Calculated properties

With MACE-MPA-0 (machine-learned potential), we obtain for 3C-SiC (F-43m) (-2.4% strain along [110], no Poisson relaxation) an energy relative to the unstrained cell of 9.245 meV/atom and a uniaxial stress, positive in tension of -11.89 GPa.
With GFN1-xTB (tight binding), we obtain for B3 AlP (uniaxial strain ε = +2% along [111]) an energy relative to the unstrained cell of 3.119 meV/atom and a uniaxial stress, positive in tension of 2.311 GPa.
Calculations on cubic antiperovskite Na3OCl (ε_biax = +1% in the (001) plane) with r2SCAN meta-GGA yield an energy relative to the unstrained cell of 0.993 meV/atom and a mean in-plane stress, positive in tension of 0.835 GPa.
Calculations on fcc La (Fm-3m) (ε_biax = +2% in the (001) plane) with DFT (PBEsol) (remark: doubtful) yield an energy relative to the unstrained cell of 5.254 meV/atom.